| compound | symmetry | case | theory | remark | result |
|---|---|---|---|---|---|
| zincblende boron phosphide | - | -3% biaxial strain in the (110) plane | GFN1-xTB (tight binding) | - | E_strained − E_unstrained 28.10 meV per atom; average of the two in-plane principal stresses (tension taken as positive) -13.06 GPa |
| hexagonal graphite (carbon) | - | +2% uniaxial strain along [1-100] | rVV10 | - | lowest Γ-point phonon frequency excluding acoustic modes (imaginary reported as negative) 52.74 1/cm |
| CaNiAgSi2 | I-4m2, No. 119 | on the lattice of CaNiCuSi2 | r²SCAN | - | lowest Γ-point phonon frequency excluding acoustic modes (imaginary reported as negative) 131.3 1/cm |
| MnPtNi4 | Cmmm | +1.5% uniaxial strain along [100] | r²SCAN | without LO-TO splitting | maximum zone-center phonon frequency (no LO-TO splitting) 264 1/cm |
| PbHfSe3 | P-1, No. 2 | - | DD-r2SCANH | - | calculated smallest valence-to-conduction band gap at the same k-point 1.274 eV |
| Hf2Ti2SSe7 | P3m1, No. 156 | +2% biaxial strain in the (0001) plane, other dimensions held | r2SCAN+D3(BJ) | - | mean nearest-neighbor separation 2.606 angstrom; shortest S–X distance (X in the first shell) 2.547 angstrom; longest center-to-vertex distance in the S coordination polyhedron 2.547 angstrom |
| chalcopyrite-type CuPN2 | - | - | LDA | doubtful: it includes the strain energy of another functional's geometry | enthalpy of formation -0.48 eV atom⁻¹ |
| Li2SrBr4 | C2/m, No. 12 | - | r2SCAN+D3(BJ)-ATM | - | volume per atom 30.1 Å^3/atom |
| In2NiCu | P4/mmm | on the lattice of Mg2NiCu | HSE06 | - | mean density of states in a window of roughly ±0.2 eV centred on EF 0.170 states/eV per atom; average vF 12.82 10⁵ m/s |
| Mg3ZnSe3Te | Cm | - | MACE-MPA-0 (machine-learned potential) | - | enthalpy of formation -1.02 eV atom⁻¹ |
| Cd4Se3Te | Pm | - | revTPSS | - | volume per atom 30.6 Å^3/atom |
| Cd7S6Se | R3m, No. 160 | - | PET-OMAD-S+D3(BJ) (machine-learned potential) | - | shear modulus (VRH average) 15.00 GPa; aggregate Young's modulus Y (VRH) 41.70 GPa; C11 88.94 GPa; C12 53.03 GPa; C13 47.98 GPa; C33 94.87 GPa |